Relaxed structures from a DFT study of a Ga vacancy near the interface of Al2O3 on Ga-terminated GaAs(001)

They can include metastable forms and reference structures, such as a clean host or a free molecule. Learned potentials proposed many of the starting structures, and made any amorphous part.

A periodic cell (Al56As48Ga55H2O95, net moment 1 μB), relaxed in r2SCAN:
256
Lattice="11.3358 0 0 0 11.3358 0 -0.0466 0.1965 31.2178" pbc="T T T"
Ga 8.665 8.7 0.174
Ga 2.572 8.822 0.247
Ga 8.164 2.746 0.274
O 1.746 4.098 0.256
Ga 5.793 5.504 0.337
Ga 0.131 11.258 0.324
Ga 5.269 0.475 0.504
Ga 2.867 2.91 0.995
As 9.815 4.295 1.393
As 1.259 7.154 1.481
As 7.062 7.27 1.492
As 4.099 10.061 1.712
As 9.895 10.064 1.747
As 1.338 1.339 1.92
As 6.966 1.463 1.885
As 4.37 4.447 1.969
Ga 8.46 5.744 2.927
Ga 11.222 2.971 3.001
Ga 2.693 5.85 3.048
Ga 5.607 8.614 3.01
Ga 11.298 8.539 3.061
Ga 8.451 0.049 3.207
Ga 5.705 2.971 3.344
Ga 2.785 11.354 3.307
As 9.847 1.569 4.513
As 1.328 4.356 4.457
As 9.851 7.13 4.452
As 4.161 7.237 4.466
As 6.995 9.967 4.536
As 4.205 1.514 4.622
As 7.136 4.439 4.579
As 1.324 9.928 4.592
Ga 11.259 0.106 5.917
Ga 2.741 2.958 5.946
Ga 5.587 5.813 5.898
Ga 11.271 5.756 5.916
Ga 8.439 8.542 5.91
Ga 5.629 0.089 5.998
Ga 8.48 2.96 5.986
Ga 2.788 8.583 5.989
As 4.189 4.383 7.327
As 9.842 10.006 7.311
As 1.341 1.509 7.35
As 7.045 1.541 7.38
As 9.885 4.36 7.39
As 1.353 7.161 7.366
As 7.003 7.179 7.359
As 4.199 10.01 7.39
Ga 2.772 0.101 8.777
Ga 8.464 0.09 8.76
Ga 11.276 2.918 8.79
Ga 5.6 2.972 8.772
Ga 2.786 5.769 8.785
Ga 8.419 5.758 8.775
Ga 5.618 8.601 8.805
Ga 11.268 8.616 8.755
As 4.2 1.525 10.163
As 9.861 1.491 10.207
As 1.366 4.336 10.168
As 7.017 4.37 10.238
As 4.177 7.208 10.218
As 9.829 7.196 10.16
As 1.351 10.02 10.192
As 7.051 10.035 10.183
Ga 11.255 5.762 11.532
Ga 5.613 0.098 11.582
Ga 11.316 0.115 11.639
Ga 2.772 2.916 11.576
Ga 8.412 2.875 11.627
Ga 8.473 8.644 11.609
Ga 5.589 5.818 11.659
Ga 2.754 8.623 11.659
As 9.892 4.307 12.943
As 4.161 4.335 12.969
As 1.298 7.12 12.991
As 4.265 10.015 13.003
As 9.931 9.988 13.05
As 1.403 1.532 13.064
As 6.99 1.475 13.081
As 7.097 7.24 13.087
Ga 2.945 0.137 14.395
Ga -0.013 3.006 14.439
Ga 5.564 3 14.435
Ga 8.441 5.632 14.354
Ga 2.764 5.728 14.387
Ga 8.503 11.386 14.428
Ga 11.301 8.52 14.494
As 5.754 8.417 14.816
H 3.627 6.811 15.105
As 9.933 1.499 15.802
As 6.852 4.528 15.782
As 9.832 7.011 15.848
As 1.655 9.885 15.751
As 4.151 1.629 15.954
As 1.414 4.346 15.957
As 7.265 10.001 16.069
Ga 8.222 2.911 16.838
Ga 5.199 6.524 16.849
Ga 0.288 0.155 16.954
Ga 5.838 0.383 17.187
Ga 0.182 5.976 17.325
Ga 8.252 8.055 17.372
Ga 2.441 2.714 17.57
Ga 2.505 8.767 17.836
O 7.031 1.74 17.859
O 6.663 7.383 17.983
O 0.896 7.703 17.952
O 1.323 1.23 18.18
O 8.743 3.649 18.44
O 11.202 10.399 18.434
O 4.222 8.416 18.527
O 4.82 11.229 18.68
O 11.277 5.078 18.93
O 9.441 7.977 18.915
Al 11.075 8.702 18.854
O 2.921 3.871 18.969
O 2.337 10.04 19.293
Al 7.578 2.423 19.453
Al 5.838 7.614 19.56
Al 1.102 11.331 19.578
Al 10.044 3.868 19.67
Al 4.093 9.764 19.755
O 6.377 3.771 20.011
Al 5.236 0.797 20.099
Al 4.387 4.016 20.114
Al 1.388 4.754 20.131
O 4.9 6.018 20.144
O 6.944 0.754 20.311
O 9.133 2.324 20.339
O 0.366 3.161 20.348
O 1.878 6.599 20.291
O 7.321 6.889 20.432
O 6.078 9.318 20.39
Al 8.862 7.667 20.611
O 0.005 8.618 20.622
O 4.369 2.218 20.722
O 9.051 4.914 20.849
Al 7.234 5.166 20.785
O 10.888 11.29 20.775
O 1.858 0.89 21.029
Al 3.475 6.672 21.014
O 3.91 8.409 21.093
O 8.734 9.354 21.132
Al 7.341 10.503 21.195
O 4.309 11.006 21.174
O 3.069 4.64 21.275
Al 9.738 1.136 21.371
Al 0.574 7.073 21.423
Al 10.401 9.809 21.607
Al 0.908 2.221 21.693
O 0.314 5.284 21.663
Al 3.406 1.151 21.822
O 9.89 7.126 22.059
O 8.574 0.235 22.235
Al 5.023 9.266 22.242
Al 9.993 5.251 22.396
O 6.735 5.171 22.5
O 10.774 1.849 22.635
O 2.159 2.753 22.848
O 6.472 10.316 22.83
O 3.546 6.557 22.893
Al 2.958 4.483 23.042
O 1.048 7.67 23.036
O 6.042 7.861 23.025
O 6.669 2.098 23.26
O 9.018 3.847 23.311
Al 5.386 6.174 23.321
O 10.752 9.692 23.337
O 3.988 0.831 23.461
Al 7.229 3.781 23.506
O 4.612 4.373 23.62
O 3.707 9.393 23.573
Al 7.659 0.341 23.76
Al 10.644 7.609 23.841
Al 2.642 7.905 23.805
Al 9.842 2.457 24.016
O 10.631 5.813 24.034
Al 7.14 8.85 24.086
O 1.492 0.685 24.293
Al 5.333 1.606 24.279
Al 0.38 10.667 24.485
Al 3.076 10.883 24.462
Al 1.536 2.574 24.632
O 2.015 4.454 24.577
O 8.243 10.183 24.569
O 8.773 7.803 24.682
O 8.759 1.39 24.844
O 11.155 3.082 24.979
O 1.763 9.679 25.022
O 5.292 6.282 25.074
O 6.419 0.488 25.212
O 6.811 4.208 25.152
Al 5 4.447 25.406
Al 10.873 4.804 25.414
O 4.673 2.639 25.516
O 2.329 7.179 25.484
Al 9.477 9.381 25.513
O 11.016 8.164 25.582
O 6.103 8.952 25.615
O 10.605 10.775 25.835
O 3.984 11.384 25.942
Al 2.243 5.46 26.042
Al 1.331 8.458 26.245
O 9.387 5.128 26.336
Al 5.846 7.33 26.339
Al 7.793 1.146 26.427
O 2.029 2.304 26.387
Al 5.649 10.518 26.382
Al 8.957 7.092 26.51
Al 3.703 1.721 26.611
Al 7.599 4.565 26.714
O 3.758 4.856 26.651
O 0.621 5.237 26.757
O 7.332 6.5 26.813
O 7.922 2.779 27.041
O 8.865 8.905 27.101
O 4.61 7.23 27.586
Al 10.54 11.089 27.565
O 6.686 11.485 27.615
O 9.078 0.687 27.807
Al 0.862 2.299 27.787
O 6.048 4.522 27.8
O 2.087 9.012 27.764
O 4.828 9.832 27.857
O 0.703 0.553 28.028
O 10.673 3.16 28
O 9.938 6.914 28.005
Al 10.396 5.173 28.113
O 4.351 1.671 28.225
Al 4.506 5.535 28.266
Al 9.011 2.651 28.436
Al 3.744 8.529 28.4
O 11.006 9.694 28.512
O 8.624 4.511 28.751
Al 9.65 8.546 28.775
Al 4.823 11.305 28.789
Al 1.422 10.348 28.929
O 1.863 2.842 29.129
O 3.013 5.401 29.098
Al 7.69 11.453 29.228
Al 6.946 4.853 29.296
O 3.019 11.291 29.303
Al 3.137 1.72 29.546
O 0.093 5.344 29.594
O 5.673 6.024 29.736
O 8.424 9.84 29.717
Al 1.711 4.583 29.799
O 8.28 1.846 29.883
O 3.516 8.484 30.079
O 6.008 11.447 30.093
H 10.779 0.958 30.4
O 9.782 7.726 30.477
O 1.168 10.139 30.711
O 6.902 4.223 30.931
O 3.947 1.978 31.063
Ga 10.856 6.262 31.153

A periodic cell (Al56As48Ga55H2O95, charge -2, net moment 1 μB), relaxed in r2SCAN:
256
Lattice="11.3358 0 0 0 11.3358 0 -0.0466 0.1965 31.2178" pbc="T T T"
Ga 8.659 8.701 0.144
O 1.744 4.13 0.197
Ga 2.588 8.825 0.206
Ga 8.142 2.766 0.275
Ga 5.763 5.548 0.307
Ga 0.129 11.258 0.283
Ga 5.247 0.491 0.479
Ga 2.842 2.932 0.954
As 9.794 4.319 1.376
As 1.243 7.181 1.461
As 7.038 7.296 1.48
As 4.074 10.081 1.696
As 9.872 10.083 1.717
As 1.304 1.366 1.883
As 6.928 1.483 1.879
As 4.337 4.475 1.94
Ga 8.424 5.764 2.915
Ga 11.182 2.984 2.99
Ga 2.659 5.867 3.039
Ga 5.575 8.631 3.004
Ga 11.259 8.557 3.044
Ga 8.413 0.059 3.192
Ga 2.737 0.04 3.281
Ga 5.655 2.994 3.329
As 1.278 4.376 4.443
As 9.801 7.154 4.438
As 9.797 1.588 4.501
As 4.116 7.261 4.462
As 6.952 9.984 4.529
As 4.146 1.537 4.603
As 7.084 4.465 4.566
As 1.269 9.959 4.573
Ga 11.197 0.123 5.924
Ga 2.676 2.971 5.944
Ga 5.531 5.83 5.909
Ga 11.208 5.771 5.908
Ga 8.381 8.555 5.921
Ga 5.561 0.102 5.987
Ga 8.414 2.975 5.98
Ga 2.722 8.611 5.981
As 4.112 4.398 7.324
As 1.279 7.187 7.345
As 9.775 10.027 7.318
As 1.265 1.537 7.358
As 6.969 1.552 7.36
As 9.812 4.38 7.381
As 6.936 7.202 7.372
As 4.11 10.05 7.387
Ga 2.684 0.137 8.816
Ga 8.367 0.102 8.771
Ga 11.185 2.939 8.809
Ga 5.513 2.966 8.771
Ga 2.694 5.794 8.78
Ga 8.349 5.766 8.802
Ga 5.511 8.625 8.81
Ga 11.196 8.625 8.769
As 9.76 1.511 10.212
As 4.092 1.579 10.21
As 1.259 4.384 10.174
As 6.917 4.354 10.214
As 4.081 7.206 10.207
As 9.758 7.221 10.174
As 1.263 10.035 10.215
As 6.932 10.061 10.173
Ga 5.494 0.105 11.63
Ga 2.666 3.02 11.633
Ga 11.169 5.799 11.601
Ga 8.265 8.573 11.611
Ga 11.18 0.107 11.663
Ga 8.291 2.886 11.653
Ga 5.546 5.845 11.66
Ga 2.691 8.634 11.69
As 1.275 1.579 13.031
As 9.713 4.377 12.969
As 4.042 4.46 13.044
As 9.69 10.014 12.995
As 6.871 1.497 13.116
As 1.228 7.166 13.068
As 6.784 7.359 13.082
As 4.212 9.964 13.059
Ga 8.162 5.754 14.34
Ga 2.816 0.138 14.378
Ga 11.141 3.026 14.445
Ga 11.037 8.552 14.412
Ga 5.421 3.032 14.464
Ga 8.289 11.325 14.543
Ga 2.702 5.871 14.621
As 1.189 10.135 15.572
As 9.66 1.616 15.805
As 6.607 4.638 15.819
As 9.64 7.028 15.832
As 3.91 7.656 15.836
As 1.258 4.327 15.936
As 4.062 1.565 15.959
As 6.919 9.887 15.95
Ga 7.971 3.037 16.891
Ga -0.017 0.305 16.965
Ga 5.821 0.291 17.169
Ga 0.002 5.954 17.294
Ga 2.217 8.731 17.283
Ga 8.107 8.217 17.353
Ga 2.342 2.652 17.457
Ga 5.001 6.602 17.628
O 0.713 7.683 17.833
O 6.819 1.805 17.94
O 1.229 1.212 18.118
O 6.658 7.372 18.178
O 11.138 10.432 18.411
O 8.64 3.684 18.482
H 4.805 5.25 18.503
O 4.843 10.916 18.652
Al 11.021 8.735 18.788
O 2.839 3.719 18.885
O 11.233 5.072 18.933
O 9.374 8.114 18.866
O 2.315 9.878 19.019
O 4.379 7.823 19.161
Al 7.527 2.395 19.502
Al 1.137 11.267 19.455
Al 10.036 3.808 19.65
Al 3.943 9.557 19.737
Al 6.117 7.618 19.922
Al 5.269 0.57 20.01
Al 4.35 3.751 19.988
O 6.361 3.768 20.119
Al 1.438 4.71 20.075
O 9.162 2.206 20.229
O 1.934 6.568 20.234
O 6.962 0.67 20.317
O 0.368 3.128 20.304
O 4.403 2.035 20.547
O 7.631 6.822 20.476
Al 9.081 7.718 20.611
O 11.296 8.55 20.569
O 6.165 9.285 20.609
Al 3.581 6.89 20.824
O 10.952 11.255 20.767
O 1.906 0.828 20.921
O 9.136 4.749 20.929
Al 7.324 5.133 20.876
O 5.278 6.309 20.998
O 3.162 4.546 21.086
O 8.813 9.35 21.244
O 4.308 10.926 21.155
Al 9.792 1.106 21.338
O 3.641 8.602 21.308
Al 7.413 10.501 21.289
Al 0.657 7.029 21.412
Al 0.96 2.17 21.613
Al 10.496 9.804 21.632
O 0.449 5.233 21.69
Al 3.442 1.091 21.756
O 10.014 7.061 22.063
O 8.625 0.271 22.261
Al 5.003 9.377 22.267
Al 10.096 5.193 22.41
O 10.834 1.828 22.596
O 6.988 5.198 22.607
O 2.218 2.736 22.736
O 3.443 6.489 22.8
Al 3.014 4.565 22.871
O 6.488 10.419 22.899
Al 5.438 6.199 22.97
O 1.07 7.721 23.011
O 6.06 7.958 22.999
O 6.753 2.098 23.264
O 4.036 0.808 23.409
O 9.129 3.814 23.402
O 4.688 4.348 23.391
O 10.817 9.747 23.356
Al 7.34 3.772 23.549
Al 2.715 7.867 23.704
O 3.757 9.403 23.691
Al 7.701 0.374 23.781
Al 10.712 7.576 23.845
Al 9.941 2.398 24.019
O 10.715 5.789 24.053
Al 7.147 8.902 24.059
Al 5.368 1.615 24.222
O 1.547 0.728 24.259
O 2.145 4.435 24.486
Al 0.425 10.722 24.507
Al 3.108 10.905 24.484
Al 1.642 2.609 24.554
O 8.28 10.194 24.572
O 8.841 7.805 24.665
O 5.285 6.298 24.838
O 8.816 1.395 24.879
O 11.248 3.059 24.967
O 1.786 9.787 25.115
O 6.456 0.536 25.235
O 6.782 4.167 25.157
Al 4.974 4.499 25.172
O 4.631 2.681 25.385
Al 10.873 4.76 25.423
O 2.364 7.196 25.42
Al 9.533 9.382 25.481
O 11.074 8.185 25.571
O 6.128 8.966 25.594
O 10.616 10.809 25.832
Al 2.289 5.464 25.945
O 4.036 11.434 25.94
Al 5.805 7.297 26.166
Al 1.392 8.47 26.208
Al 7.815 1.169 26.436
O 2.075 2.333 26.357
O 9.389 5.1 26.351
Al 5.675 10.526 26.36
Al 8.931 7.1 26.471
Al 3.753 1.783 26.568
O 3.839 4.897 26.551
Al 7.56 4.56 26.685
O 0.68 5.214 26.704
O 7.3 6.484 26.699
O 7.94 2.797 27.068
O 8.885 8.914 27.072
O 4.639 7.234 27.503
Al 10.552 11.105 27.556
O 6.689 11.504 27.628
Al 0.888 2.319 27.726
O 9.086 0.696 27.828
O 6.102 4.522 27.849
O 2.117 8.996 27.764
O 4.851 9.844 27.838
O 0.721 0.571 28
O 10.69 3.167 27.984
O 9.907 6.911 27.977
Al 10.38 5.176 28.106
O 4.387 1.719 28.193
Al 4.566 5.537 28.19
Al 3.789 8.523 28.37
Al 9.032 2.67 28.456
O 11.02 9.708 28.501
Al 9.66 8.555 28.737
Al 4.864 11.34 28.736
O 8.68 4.518 28.833
Al 1.453 10.363 28.885
O 1.874 2.856 29.088
O 3.094 5.364 29.055
Al 7.703 11.469 29.226
Al 6.99 4.893 29.321
O 3.05 11.316 29.253
Al 3.158 1.744 29.495
O 0.131 5.386 29.547
Al 1.745 4.602 29.735
O 5.728 6.097 29.715
O 8.424 9.848 29.699
O 8.288 1.859 29.898
O 3.551 8.466 30.057
O 6.01 11.468 30.084
H 10.769 0.941 30.354
O 9.784 7.733 30.45
O 1.2 10.161 30.674
O 6.874 4.245 30.946
O 3.927 1.994 31.038
Ga 10.871 6.268 31.119

A periodic cell (Al56As48Ga55H2O95, charge -3), relaxed in r2SCAN:
256
Lattice="11.3358 0 0 0 11.3358 0 -0.0466 0.1965 31.2178" pbc="T T T"
O 1.79 4.131 0.185
Ga 8.657 8.687 0.158
Ga 2.6 8.812 0.221
Ga 8.156 2.746 0.295
Ga 5.773 5.511 0.346
Ga 0.128 11.239 0.306
Ga 5.257 0.475 0.48
Ga 2.855 2.911 0.951
As 9.807 4.296 1.386
As 1.258 7.157 1.467
As 7.047 7.266 1.492
As 4.089 10.061 1.701
As 9.876 10.052 1.729
As 1.317 1.347 1.883
As 6.939 1.45 1.883
As 4.345 4.433 1.964
Ga 8.431 5.726 2.938
Ga 11.186 2.947 3.008
Ga 5.578 8.595 3.018
Ga 2.66 5.825 3.053
Ga 11.264 8.519 3.056
Ga 8.412 11.353 3.206
Ga 2.739 11.344 3.291
Ga 5.66 2.945 3.351
As 9.812 7.112 4.449
As 9.799 1.54 4.503
As 1.283 4.332 4.453
As 4.12 7.213 4.46
As 6.955 9.938 4.539
As 4.148 1.492 4.617
As 7.089 4.418 4.575
As 1.273 9.916 4.575
Ga 11.187 0.065 5.937
Ga 11.213 5.719 5.928
Ga 5.53 5.778 5.924
Ga 8.383 8.505 5.94
Ga 5.553 0.044 6.005
Ga 2.674 2.921 5.967
Ga 8.412 2.916 5.991
Ga 2.719 8.549 5.982
As 4.113 4.346 7.337
As 9.773 9.968 7.337
As 1.257 1.471 7.357
As 6.968 1.488 7.364
As 9.813 4.317 7.377
As 1.289 7.129 7.355
As 6.937 7.145 7.375
As 4.106 9.97 7.381
Ga 5.508 2.893 8.781
Ga 11.173 2.869 8.815
Ga 2.707 5.746 8.816
Ga 8.345 5.693 8.804
Ga 11.194 8.55 8.792
Ga 5.512 8.563 8.829
Ga 2.654 11.365 8.805
Ga 8.346 11.368 8.802
As 4.093 1.443 10.155
As 9.739 1.451 10.219
As 1.255 4.309 10.16
As 6.912 4.287 10.21
As 9.748 7.139 10.169
As 4.1 7.161 10.241
As 1.25 9.948 10.238
As 6.919 9.986 10.207
Ga 2.639 2.842 11.541
Ga 11.151 5.706 11.602
Ga 8.245 8.456 11.634
Ga 8.287 2.841 11.675
Ga 5.6 5.804 11.683
Ga 5.419 11.327 11.669
Ga 11.128 11.353 11.672
Ga 2.734 8.617 11.751
As 4.06 4.27 12.874
As 1.221 1.497 13.001
As 9.723 4.29 13.013
As 1.222 7.093 13.026
As 9.662 9.898 13.016
As 6.83 1.431 13.101
As 6.809 7.283 13.163
As 4.258 9.867 13.194
Ga 2.782 0.101 14.285
Ga 2.49 5.417 14.338
Ga 5.362 2.958 14.439
Ga 8.396 5.884 14.371
Ga 11.14 2.912 14.464
Ga 11.027 8.431 14.466
Ga 8.153 11.18 14.5
As 1.283 9.991 15.537
As 6.827 4.473 15.715
As 3.985 6.83 15.681
As 9.669 1.386 15.788
As 3.904 1.646 15.923
As 0.991 4.378 15.996
As 9.473 7.344 15.992
As 7.266 10.154 16.571
Ga 2.46 8.284 16.808
Ga 5.472 8.534 16.824
Ga 8.097 2.872 16.916
Ga 0.009 11.417 17.005
Ga 5.686 0.526 17.117
Ga 5.336 5.66 17.308
Ga 2.135 2.752 17.462
Ga 10.929 6.46 17.736
O 3.901 8.953 17.825
O 1.077 7.706 17.888
O 6.751 1.922 18
O 1.113 1.253 18.133
O 5.927 7.241 18.232
O 8.675 3.645 18.488
H 4.84 4.695 18.539
O 11.056 10.416 18.538
O 4.692 11.23 18.634
O 11.228 5.019 18.921
O 2.674 3.702 19.024
Al 0.416 8.852 19.085
O 10.295 7.624 19.197
Al 3.723 9.792 19.374
O 1.999 10.024 19.405
Al 7.523 2.467 19.548
Al 0.969 0.125 19.564
Al 10.006 3.851 19.693
Al 5.345 0.606 20.035
Al 4.326 3.737 19.985
Al 1.343 4.725 20.035
Al 6.058 7.657 19.971
O 6.413 3.778 20.215
O 7.027 0.69 20.335
O 1.933 6.581 20.29
O 7.659 6.893 20.286
O 9.097 2.329 20.389
O 0.282 3.141 20.391
Al 9.202 7.647 20.544
O 6.357 9.343 20.52
O 4.447 2.05 20.612
O 4.132 8.358 20.588
O 9.123 4.874 20.937
Al 7.27 5.238 20.869
O 5.353 6.22 20.921
O 0.354 8.769 20.911
O 10.939 11.39 20.851
O 1.89 0.971 20.99
Al 3.575 6.621 20.961
O 3.276 4.67 21.149
O 8.959 9.341 21.1
O 4.298 10.868 21.078
Al 7.555 10.496 21.219
Al 9.783 1.207 21.426
Al 0.662 7.076 21.496
Al 3.468 1.024 21.69
Al 0.944 2.261 21.712
O 0.47 5.246 21.728
Al 10.562 9.871 21.676
Al 5.066 9.377 21.995
O 10.074 7.105 22.092
O 8.679 0.23 22.29
Al 10.104 5.226 22.422
O 7.017 5.285 22.637
O 10.842 1.863 22.707
O 2.171 2.866 22.827
O 3.509 6.62 22.811
O 6.52 10.419 22.832
Al 2.997 4.558 22.933
O 6.049 7.978 22.907
Al 5.467 6.227 23.027
O 1.089 7.635 23.154
O 4.062 0.828 23.342
O 6.772 2.132 23.252
O 9.131 3.831 23.409
O 4.688 4.421 23.428
O 3.696 9.415 23.371
O 10.791 9.758 23.434
Al 7.351 3.816 23.53
Al 7.708 0.387 23.768
Al 2.7 7.919 23.796
Al 10.713 7.576 23.888
Al 7.066 8.985 23.994
Al 9.938 2.447 24.095
O 10.698 5.785 24.085
Al 5.376 1.645 24.185
O 1.592 0.726 24.267
Al 3.146 10.9 24.359
Al 0.471 10.719 24.519
Al 1.64 2.652 24.604
O 2.157 4.505 24.567
O 8.245 10.202 24.588
O 8.903 7.813 24.681
O 8.817 1.398 24.896
O 5.319 6.336 24.864
O 11.253 3.088 25.046
O 1.867 9.719 25.019
O 6.447 0.564 25.211
O 6.796 4.18 25.16
Al 4.996 4.519 25.204
O 4.611 2.687 25.356
Al 9.553 9.411 25.448
Al 10.908 4.799 25.469
O 2.445 7.223 25.51
O 6.074 8.993 25.544
O 11.11 8.191 25.62
O 10.67 10.817 25.849
O 4.036 11.408 25.859
Al 2.325 5.497 26.038
Al 5.839 7.33 26.189
Al 1.416 8.491 26.229
Al 5.674 10.556 26.34
Al 7.819 1.182 26.439
O 2.082 2.331 26.375
O 9.411 5.108 26.386
Al 3.752 1.748 26.53
Al 8.965 7.143 26.475
O 3.888 4.911 26.585
Al 7.586 4.582 26.689
O 7.333 6.519 26.7
O 0.699 5.252 26.761
O 7.955 2.811 27.076
O 8.916 8.955 27.066
O 4.685 7.261 27.531
Al 10.56 11.103 27.572
O 6.705 11.508 27.607
Al 0.892 2.325 27.746
O 9.097 0.701 27.83
O 2.131 9.042 27.765
O 4.85 9.867 27.814
O 6.136 4.549 27.854
O 0.728 0.58 28.023
O 10.701 3.173 28.011
O 9.904 6.932 27.998
Al 10.377 5.196 28.139
O 4.392 1.696 28.154
Al 4.594 5.564 28.221
Al 3.799 8.545 28.368
Al 9.043 2.676 28.47
O 11.032 9.719 28.531
Al 4.865 11.337 28.743
Al 9.664 8.574 28.753
O 8.696 4.522 28.863
Al 1.459 10.377 28.913
O 3.067 5.427 29.009
O 1.904 2.879 29.08
Al 7.715 11.467 29.221
Al 7.004 4.883 29.345
O 3.059 11.327 29.264
Al 3.178 1.756 29.482
O 0.135 5.396 29.569
Al 1.757 4.628 29.731
O 5.716 6.064 29.746
O 8.426 9.842 29.699
O 8.292 1.852 29.899
O 3.561 8.489 30.051
O 6.022 11.462 30.073
H 10.767 0.914 30.369
O 9.789 7.732 30.463
O 1.216 10.156 30.694
O 3.957 1.994 31.019
O 6.882 4.219 30.958
Ga 10.872 6.268 31.145
